Computed values

r2SCAN+rVV10 gives (La, Cl)-codoped Pbcn ZrO2 with 6.25% of the cations replaced by La and 3.12% of the anions by Cl (cell and ions relaxed to zero stress, single Zr30La2O62Cl2 SQS cell) (remark: not checked against measurements) an E − E_Pca2_1 of 44.6 meV per formula unit.

r2SCAN+rVV10 gives a free-standing (001) slab of polar orthorhombic (Pca21) ZrO2 with 2 cation layers (polar axis along c, 2 H2O adsorbed on each surface per 27 Å² cell) (remark: not checked against measurements; it may have no barrier to the lower form; only metastable) an effective coordination number CN_eff for cation plane 1, starting from the surface with positive polarization charge of 6.6 and an effective coordination number CN_eff for cation plane 2, starting from the surface with positive polarization charge of 7.6.

r2SCAN on HSE06 geometries predicts that the Al_{Si}-Ti_{Hf} associate in HfSiO4 in #141 (charge +2, spin 3/2, about C1 symmetry, nucleus: Si with 4 O at 1.60 to 1.66 Å, 3.52 Å from the atom with the most spin) has a N↑ − N↓ in the atom's Voronoi cell of -0.010 electrons.

DD-PBE0 on HSE06 geometries predicts that the Si_{B}-V_{B} associate in BN in #216 (charge +1, spin 3/2, about Cs symmetry, nucleus: B with 4 N at 1.52 to 1.57 Å, 4.13 Å from the atom with the most spin, mean of 2 alike) has a ¹¹B Fermi contact term A_iso of -6.55 MHz, an A_dip(¹¹B) (A∥ = A_iso + 2A_dip) of 1.10 MHz, a CQ(¹¹B) of 0.42 MHz and a N↑ − N↓ in the atom's Voronoi cell of -0.004 electrons.

HSE06 on r2SCAN geometries predicts that an O atom (bonded to 2 In and 2 Zn; 2.49 Å from the defect) at interstitial H (charge +1; as a hydroxyl; nearest metals Zn at 2.6 Å, In at 2.6 Å, In at 2.7 Å, In at 2.7 Å and In at 2.8 Å) in amorphous In-Ga-Zn-O (In:Ga:Zn = 5:1:3) (remark: such values missed their lab check; a learned potential made the glass) has a C_Q (e²qQ/h) of ¹⁷O of -1.52 MHz.

r2SCAN meta-GGA gives the B_{C}-B_{Si} associate in 3C-SiC (3C polytype, charge 0, C3v symmetry, local vibrational mode: the only one, mostly of atoms other than the defect's B and B, 2-fold degenerate, in a phonon gap) a fraction of the mode's kinetic energy on a C atom 1.64 Å from the defect's B atom (largest fraction among 3 such atoms) of 0.23, a kinetic energy fraction of the mode localized on the 2nd largest contributor of the 3 C neighbors at 1.64 Å from the defect B of 0.22, a fraction of the mode's kinetic energy on a C atom 1.64 Å from the defect's B atom (3rd largest fraction among 3 such atoms) of 0.22 and a fractional contribution to the mode kinetic energy from the defect's boron closest to carbon of 0.08.

r2SCAN+rVV10 predicts that a Rh_{Al} center in In3AlAs4 in #215 (ordered phase of the alloy) has a shortest Rh–As separation, defect charge +2 of 2.37 Å, an off-center distance of the Rh dopant, charge state +2 of 0.01 Å, a shortest Rh–As separation, defect charge +1 of 2.38 Å and an off-center distance of the Rh dopant, charge state +1 of 0.09 Å.

HSE06 on r2SCAN geometries gives an O atom (bonded to 2 In and 2 Zn; 3.13 Å from the defect) at an O vacancy holding two H (charge 0; as two H on metals; the missing O was bonded to 1 In and 3 Zn; nearest metals Zn at 1.9 Å, Zn at 2.0 Å, In at 2.1 Å, Zn at 2.7 Å and Zn at 2.9 Å) in amorphous In-Zn oxide (In:Zn = 1:2) (remark: such values missed their lab check; a learned potential made the glass) a C_Q (e²qQ/h) of ¹⁷O of 3.22 MHz.

HSE06 hybrid DFT predicts that the La_{Hf}-Cu_{i} associate in monoclinic HfO2 in #14 (charge +1, spin 1/2, about C1 symmetry, nucleus: La with 7 O at 2.23 to 2.46 Å, part of the defect, 3.07 Å from the atom with the most spin) has a N↑ − N↓ in the atom's Voronoi cell of -0.002 electrons and a Nd↑ − Nd↓ in the atom's PAW sphere of -0.001 electrons.

r2SCAN+rVV10 gives the band of the La-O stretch of O bonded to La and Mo (mixed with the Mo-O stretch of O bonded to three La and Mo; the higher in wavenumber of 2 such; one mode per cell) at the reacting site after the step MoO2Cl2 → MoO2Cl* + Cl* on clean hexagonal La2O3(0001) (computational cell 1.2 nm² in area) (remark: such values missed their lab check in r2SCAN+rVV10; the product may have lower forms) a harmonic vibrational frequency of 463 cm⁻¹.

PBEsol ΔSCF on r2SCAN+rVV10 geometries predicts that an O atom (in C2H6O2Sb; bonded to C and Sb; accepting an H bond from O) of the adsorbed product of the step O-Sb(OEt)2* + H2O → O-Sb(OH)(OEt)* + EtOH (earlier: Sb(OEt)3 binds at O-H and loses OEt as EtOH) on α-cristobalite SiO2 (101) with silanol number αOH = 4.9 nm⁻² (single silanols) (adsorbate coverage of 0.61 per nm²) (remark: not checked against measurements; the product may have lower forms; less sure, as electrons probably drifted into a level that the hole pulls down) has a core-level O 1s binding-energy shift (relative to O bonded to C and Sb in gaseous Sb(OEt)3) of 0.68 eV.

LC-ωPBE-D3(BJ)/SMD//B3LYP-D4 predicts that the aqueous oxidation of the Si-B bond of SiH2(OH)-BH3⁻ (a cluster model of boron-doped silicon) by H2O2 with NH3 (3 additional explicit water molecules, 1 M preassociated etchant, single-step oxidation) (remark: this method missed its lab check) has a Gibbs free energy barrier at 25 °C (largest rise from the reactants or any preceding minimum) of 133.5 kJ/mol and a base-10 logarithm of the per-bond Eyring rate in s⁻¹ at 25 °C and a pre-associated etchant concentration of 1 mol L⁻¹ of -10.6.

PBEsol (partly with r2SCAN force constants) + T-matrix and Boltzmann transport gives a N_{O} center in zincite (ZnO) (defect charge +1, spin moment 2 μB, concentration 1·10²⁰ cm⁻³, neglecting scattering by free electrons and holes) (remark: the same calculation in r2SCAN missed its lab check on dopants that give free carriers; the defect's scattering is probably a little low; leaves out scattering by the defect's spin or reorientation; from a small supercell, whose images affect the defect strongly; sensitive to a small gap between the defect's levels) a mean phonon-defect scattering rate at 1.5 THz (force-constant perturbation only) of 6.3 ns⁻¹, a mean phonon-defect scattering rate at 2 THz (force-constant perturbation only) of 23 ns⁻¹, a mean phonon-defect scattering rate at 3 THz (force-constant perturbation only) of 44 ns⁻¹ and a mean phonon-defect scattering rate at 4 THz (force-constant perturbation only) of 39 ns⁻¹.

r2SCAN on HSE06 geometries gives the C_{N}-Ti_{Al} associate in wurtzite AlN (charge -1, spin 1/2, about Cs symmetry, nucleus: N with 3 Al at 1.85 to 1.86 Å and 1 Ti at 2.10 Å, 2.1 Å from the atom with the most spin) (remark: in a test radical the isotropic part was over 25% off the all-electron value) an a_iso(¹⁴N) of -1.57 MHz and an axial part b of the ¹⁴N hyperfine interaction (A∥ = a_iso + 2b) of 1.42 MHz.

r2SCAN ΔSCF on r2SCAN+rVV10 geometries predicts that an F atom (bonded to Al of the surface; F-surface Al 1.64 Å) of the adsorbed product of the step WF5* → WF4* + F* (earlier: WF6 dissociates at its bond to F) on clean α-Al2O3(0001) (adsorbate coverage of 0.73 per nm²) (remark: not checked against measurements; the product may have lower forms) has an EB(F 1s) − EB(F 1s, F bonded to W in WF6 gas) of -3.90 eV, an initial-state contribution to the F 1s core-level shift relative to F bonded to W in gas-phase WF6 of -4.01 eV and a screening contribution to the F 1s binding energy shift with respect to F bound to W in gaseous WF6 of 0.11 eV.

r2SCAN meta-GGA predicts that Al segregated to the coincidence interface between Ru(0001) and O-terminated alpha-quartz SiO2(0001) (optimal segregation site, A = 0.82 nm² per solute, coincidence lattice of 13:4 surface meshes, azimuthal rotation 13.9°, SiO2 strained by -0.9% and -0.9%) (remark: an idealized interface, with no sites tried inside the SiO2) has a nearest O neighbor distance of the Al solute of 1.75 Å, a q_Bader of the Al solute of 2.51 e and an atomic volume of the Al solute (Voronoi) of 10.3 Å^3.

HSE06 hybrid DFT gives a Sn_{Al} center in GaAlSb2 in #115 (ordered alloy, chemical potentials referenced to the elemental phases) (remark: not checked against measurements) a ΔHf (EF = E_VBM + Eg/2) of 0.85 eV, a preferred defect charge q with the electron chemical potential at mid-gap of 1 e and a formation energy (charge +1, Fermi level at VBM) of 0.31 eV.

DD-PBE0 on HSE06 geometries predicts that the N_{O}-V_{Y} associate in C-type Y2O3 (charge -3, spin 1/2, on the Y site with 6 O at a mean 2.28 Å, about C1 symmetry, nucleus: Y with 1 N at 2.23 Å and 5 O at 2.23 to 2.43 Å, 2.23 Å from the atom with the most spin) has a N↑ − N↓ in the atom's Voronoi cell of 0.002 electrons.

binary-encounter-Bethe (BEB) theory on Hartree-Fock orbitals with an ωB97M-V threshold predicts that gaseous V(NMe2)4 (name: tetrakis(dimethylamido)vanadium) (remark: not checked against measurements) has an electron collisional ionisation rate coefficient in a Maxwellian plasma with kT_e = 2 eV of 1.1e-15 m³/s and an electron collisional ionisation rate coefficient in a Maxwellian plasma with kT_e = 3 eV of 7.2e-15 m³/s.

HSE06 hybrid DFT gives Zr-doped wurtzite ZnO with Zr on 2.08% of cation sites and charge-compensating vacancies on 2.08% of cation sites (cell and ions relaxed to zero stress, single Zn46ZrO48 SQS cell) (remark: not checked against measurements) a kt^2 of 6.2 %.

HSE06 hybrid DFT predicts that interstitially incorporated C close to where the Al2O3 film meets the 4H-SiC(0001) substrate (1.7 Å into the 4H-SiC from interface 2, the C face, (000-1), of 4H-SiC against Al2O3, bonded to 2 C at charge +2, bonded to 2 C + 1 Si at charge -2) (remark: one site in one model; a metastable level; includes a wider rearrangement of the stack; the defect moves or rebonds away from this site; not converged with the cell's size; this method missed its lab check) has an optical transition level for charge +2 → +1 above EV of 4H-SiC of 2.08 eV, a relaxation energy after the vertical transition from charge +2 to +1 of 0.71 eV, an optical transition level for charge +1 → +2 above EV of 4H-SiC of 0.43 eV, a relaxation energy after the vertical transition from charge +1 to +2 of 0.94 eV and a 1D configuration coordinate offset ΔQ, charge states +2/+1 of 1.6 amu^½ Å.

RPBE ΔSCF on r2SCAN+rVV10 geometries predicts that an O atom (in CO; bonded to C) of the adsorbed product of the step Ni(CO)4 → Ni(CO)3* + CO* on adsorbate-free Cu(111) (adsorbate coverage of 1.14 per nm²) (remark: its lab check passed, but had no case like this; the product may have lower forms) has an O 1s core-level binding energy relative to EF (calibrated against one experimental peak) of 531.30 eV.

HSE06 (partly with r2SCAN force constants) + T-matrix and Boltzmann transport gives Nb on In's site in ZnInGaO4 in R3m (ordered model, charge +2, no free-carrier scattering, 1e20 defects/cm³, averaged over directions) (remark: the same calculation in r2SCAN missed its lab check on dopants that give free carriers; the defect's scattering is probably a little low; the change in the bonds probably reaches beyond the atoms calculated; the real, disordered material conducts heat much less well; probably a little high, from the phonon mesh) an increase in thermal resistivity at 300 K of 11 m K/kW.

r2SCAN+rVV10 on rev-vdW-DF2 geometries gives an ordered monolayer of the phosphonic acid C7H9O3P (R-PO(OH)2 → RPO3H* + ½ H2, R = benzyl) on bare Au(111) substrate (coverage 3.92 molecules nm⁻², 2 per surface cell) (remark: this kind of calculation missed its lab check; such changes were mostly too negative; without the herringbone reconstruction) a ΔΦ of -0.53 eV.